Calculated properties

Calculations on triclinic ordered In0.25Ga0.5Al0.25Sb (P1, #1) (P1 atomic arrangement with 80% mixed pairs) with PBE+D3(BJ) (remark: doubtful: it includes the strain energy of another functional's geometry) yield an energy relative to the Cm order of -1.183 meV/atom.
Calculations on triclinic Ge2BiSbTe5 (P1, #1) (P1 atomic arrangement with 56% mixed pairs) with PBE0 (remark: doubtful: it includes the strain energy of another functional's geometry) yield an energy relative to the Cm order of -9.798 meV/atom.